First-principles data

* KCo2P2 [I4/mmm]: GGA-PBEsol density 4.260 g/cm³, mean distance to the nearest neighbour 2.395 Å, lattice constant a 3.618 Å, lattice constant c 13.04 Å, mean distance from the K site to its 20 nearest neighbours 3.527 Å
* Ag4CdN2 [R-3m]: r²SCAN density 8.091 g/cm³, mean distance to the nearest neighbour 2.277 Å, lattice constant a 4.197 Å, lattice constant c 23.08 Å, mean distance from the Ag site to its first shell of neighbours 2.659 Å